Computed values

crystal & symmetry & method & elastic shear modulus [GPa] & Young's modulus of elasticity [GPa] \\
\hline
orthorhombic La$_3$ThAs$_4$ & Cmmm, orthorhombic & r²SCAN & 47 & 118 \\